Compound & Space group & Case & Functional & Remark & Result \\
\hline
Sb in place of one Si atom 1.5 Å below the Si-terminated CoSi2(111) surface & - & - & rev-vdW-DF2 & this method missed its lab check on pure metals; the thin clean slab is slightly more stable with its upper planes slid; metastable, as the impurity lies lower away from the site & E$_{subst}$ for Sb replacing Si, with μ(Sb) = E(SbH$_3$, gas) − (3/2)E(H$_2$, gas) and μ(Si) = E(solid Si) per atom 0.21 eV; segregation energy E$_{seg}$ with respect to the same type of site at a depth of 6.1 Å (negative if this site is favoured) -0.03 eV \\
monoclinic InGaZnO$_4$ (indium gallium zinc oxide) & P2/m, no. 10 & V$_{\mathrm{Ga}}$-V$_{\mathrm{O}}$ pair, with its cations ordered, on the O site with 2 Ga + 2 Zn neighbours at a mean 1.99 Å, net spin 1 μB at charge 0 and 0 μB at charge -1 & HISS + one-dimensional multiphonon theory with HSE06 coupling & from an extrapolated curve; near or past the s-wave limit, so it only shows fast capture; depends on where the coupling is taken; such values missed their lab check badly, and real capture can be far faster & σ$_p$ (direct multiphonon, 300 K, q = -1) 4e-14 cm² \\
amorphous InGaZnO_x (In/Ga/Zn molar ratio 1/1/2) & - & O atom (neighbours Zn at 1.90 Å (which has 4 O), Zn at 1.96 Å (4 O), In at 2.10 Å (5 O), Zn at 2.13 Å (4 O); 2.4 Å from the defect) at interstitial H (charge 0; as H on metal; nearest metals Zn at 1.7 Å, In at 2.2 Å, Zn at 2.4 Å, Zn at 2.6 Å and Zn at 3.2 Å) & HSE06 on r2SCAN geometries & a learned potential made the glass; the structure isn't a minimum in HSE06; this form is never the stable one in HSE06 & l = 0 component of the spin population in the atom's PAW augmentation sphere 0.006 electrons; p contribution to the atom's net spin in its projector augmented-wave (PAW) sphere 0.104 electrons \\
hexagonal Hf$_5$NiSb$_3$ (hafnium nickel antimonide) & P6$_3$/mcm, no. 193 & r2SCAN structure & DFT-r2SCAN & - & ρλ along the a axis at constant λ 32.5 ×10⁻¹⁶ Ω m²; c-axis ρ₀λ figure of merit in the constant-mean-free-path approximation 9.81 ×10⁻¹⁶ Ω m²; resistivity scaling figure of merit ρλ (constant-λ approximation, from orientation-averaged σ) 18.4 ×10⁻¹⁶ Ω m² \\